Task: estimate the r2SCAN result for SnZn5S2Se4 (C2/m).
Answer: V/N 21 Å³ per atom

Q: What does r2SCAN give for NbMnFe (Imma)?
A: The density of states within about 0.2 eV of the Fermi energy is 1.206 states/eV per atom.

Task: estimate the TPSSh result for Tl2Al2Se3S (Pm) (remark: doubtful).
Answer: optical constant n at 193 nm 2.091

Task: estimate the PBEsol result for MnFe14Si (Cmmm) (+0.75% uniaxial strain parallel to [100]).
Answer: V/N 11 Å³ per atom

Q: What does PBEsol give for LaPdGa (P-6m2)?
A: The density of states within about 0.2 eV of the Fermi energy is 0.801 states/eV per atom and the average Fermi velocity is 4.334 10⁵ m/s.

Task: estimate the PBEsol result for BaSrZr2O6 (Imm2) (-2% uniaxial strain parallel to [100]).
Answer: strain energy 4.225 meV/atom and stress along the uniaxial loading direction (positive for tension) -4.580 GPa

Task: estimate the rSCAN result for FeCoAs (P-62m) (remark: doubtful).
Answer: heat of formation -0.1 eV/atom

Q: What does HSEsol give for MgCu2TiO4 (I-4)?
A: The calculated minimum direct band gap is 2.029 eV.

Q: What does r2SCAN give for B2 AuY (Pm-3m)?
A: The density of states within about 0.2 eV of the Fermi energy is 0.525 states/eV per atom and the average Fermi velocity is 6.914 10⁵ m/s.

Task: estimate the r2SCAN result for Ru2RhNi2Ti5 (R-3m).
Answer: heat of formation -0.6 eV/atom

Task: estimate the SevenNet-0 (machine-learned potential) result for Mo2Ru7Co3 (Pm).
Answer: heat of formation 0.1 eV/atom

Task: estimate the WC result for Mn3Fe2Co (Pm).
Answer: magnetic moment per atom 1.5 μB/atom